{"compound": "ZnInAlTe4", "space_group": "I-4", "method": "HSE06", "calculated band gap [eV]": 1.90}